trigonal gadolinium aluminum carbide (GdAl₂C₂) (P3̄m1, trigonal) | DFT (r2SCAN) | largest atomic moment: 7.07 μB | magnetisation: 1.31 T | size of the spin polarisation at Fermi level: 18 % | lead of parallel spins over the best other order: 1 meV per magnetic atom
tetragonal lithium vanadium fluoride (LiV₂F₆) (P4₂/mnm, tetragonal) | r²SCAN+rVV10 | largest atomic moment: 1.90 μB | magnetisation: 0.59 T | size of the spin polarisation at Fermi level: 100 % | lead of parallel spins over the best other order: 13 meV per magnetic atom
monoclinic lithium manganese oxide (LiMn₃O₄) (C2/m, monoclinic) | r²SCAN+U | largest atomic moment: 4.20 μB | magnetisation: 0.07 T | size of the spin polarisation at Fermi level: 3 % | lead of parallel spins over the best other order: -39 meV per magnetic atom
monoclinic potassium manganese oxide (K₂Mn₅O₁₀) (C2/m, monoclinic) | DFT (r2SCAN) | largest atomic moment: 3.16 μB | magnetisation: 0.00 T | lead of parallel spins over the best other order: -21 meV per magnetic atom
CaFe2N3 (Cmc21) | DFT (r2SCAN) | largest atomic moment: 2.83 μB | magnetisation: 0.00 T | size of the spin polarisation at Fermi level: 0.0 % | lead of parallel spins over the best other order: -329 meV per magnetic atom
Mn3Fe9B2P4 (P-62m) | DFT (PBE) | largest atomic moment: 2.56 μB | magnetisation: 1.52 T | size of the spin polarisation at Fermi level: 36 % | lead of parallel spins over the best other order: 66 meV per magnetic atom
orthorhombic potassium manganese fluoride (K₄Mn₃F₁₂) (Cmmm, orthorhombic) | DFT (PBE) | largest atomic moment: 3.64 μB | magnetisation: 0.00 T | lead of parallel spins over the best other order: -34.3 meV per magnetic atom
tetragonal barium lanthanum copper oxide (Ba₃La₂Cu₄O₁₀) (I4mm, tetragonal) | DFT (r2SCAN) | largest atomic moment: 0.74 μB | magnetisation: 0.00 T | lead of parallel spins over the best other order: -78 meV per magnetic atom
rhombohedral intermetallic TiNi₂Be (R3̄m, rhombohedral) | DFT (r2SCAN) | largest atomic moment: 0.77 μB | magnetisation: 0.00 T | size of the spin polarisation at Fermi level: 0.0 % | lead of parallel spins over the best other order: -7 meV per magnetic atom
rhombohedral titanium nitride (Ti₇N₃) (R3m, rhombohedral) | DFT (r2SCAN) | largest atomic moment: 0.26 μB | magnetisation: 0.00 T | size of the spin polarisation at Fermi level: 0.0 % | lead of parallel spins over the best other order: -1.4 meV per magnetic atom
D03 Mn₃Si | DFT (PBE) | largest atomic moment: 2.43 μB | magnetisation: 0.26 T | size of the spin polarisation at Fermi level: 93 % | lead of parallel spins over the best other order: 0.0 meV per magnetic atom; vs lab value: ordered moment = 0.19 μB (D0_3, for Mn, 4.2 K, B/D sites)
RaThTi2O6 (P21) | r²SCAN+U | largest atomic moment: 0.68 μB | magnetisation: 0.18 T | lead of parallel spins over the best other order: 1 meV per magnetic atom
tetragonal cesium silver fluoride (CsAg₂F₅) (I4₁md, tetragonal) | r²SCAN+rVV10 | largest atomic moment: 0.45 μB | magnetisation: 0.00 T | lead of parallel spins over the best other order: -37 meV per magnetic atom
cubic calcium copper rhodium oxide (CaCu₃Rh₄O₁₂) (Im3̄, cubic) | DFT (r2SCAN) | largest atomic moment: 0.16 μB | magnetisation: 0.06 T | size of the spin polarisation at Fermi level: 98 % | lead of parallel spins over the best other order: 5 meV per magnetic atom
tetragonal gadolinium protactinium oxide (GdPaO₄) (I4₁/amd, tetragonal) | DFT (PBE) | largest atomic moment: 6.82 μB | magnetisation: 0.00 T | lead of parallel spins over the best other order: -2 meV per magnetic atom
monoclinic chromium iron cobalt boride (CrFe₂Co₂B₅) (P2₁/m, monoclinic) | DFT (r2SCAN) (remark: the magnetic order is undecided) | largest atomic moment: 2.17 μB